DFT results

crystal  space group  theory  result  lab value
cubic TaOs3  Pm-3m  GGA-PBE  shear modulus 169.1 GPa; Young's modulus 434 GPa  -
monoclinic lithium metaborate  P21/c  r2SCAN, under hydrostatic pressure  bulk modulus under hydrostatic pressure 34 GPa  -
orthorhombic Cs2PtSb2  Cmcm  HSEsol  volume 38.1 Å³/atom  -
trigonal Ru3AlSn2  P-3m1  r²SCAN  theoretical band gap 0.00 eV  -
Rb3Bi2Br9  R3  HSE  theoretical least direct gap 4.34 eV  Rb3Bi2Br9 (orthorhombic, Pnma): band gap 2.62 eV
(C3NSCl3)2(Cl2)  P-1  PBE+D3  volume 21.6 Å³/atom  -
monoclinic Pb2MnNbO6  Cm  r2SCAN+rVV10  net magnetic moment 0.00 μB/atom  -
trigonal SrCd2As2  P-3m1  r²SCAN  volume 25.9 Å³/atom  -
AlVO3  C2/m  GGA-PBE  volume 10.5 Å³/atom  -
monoclinic MnSbO2(OH)  Cc  r2SCAN+U  largest altermagnetic splitting 0.23 eV; mean altermagnetic splitting 0.047 eV; lead of the best altermagnetic order over the best other 6.2 meV per magnetic atom  -
LaY2B6  P6/mmm  r²SCAN  net magnetic moment 0.00 μB/atom  -
BaSr2IrO5  Immm  r²SCAN  volume 15.2 Å³/atom  -
Ca2PtSi  Cmcm  GGA-PBE  density 5.67 g/cm³; energy above competing phases 53 meV/atom; cohesive energy 4.24 eV/atom; states at Fermi level 0.25 per eV per atom  -
α-sodium ferrite  -  GGA-PBE  formation energy -1.38 eV/atom  formation enthalpy -698 kJ/mol (trigonal, 298 K)
tetragonal CoCrF6  I4/m  r2SCAN+U  formation energy -2.56 eV/atom  -
tetragonal Rb2NiPdF6  P4/mmm  r2SCAN+U  formation energy -2.39 eV/atom  -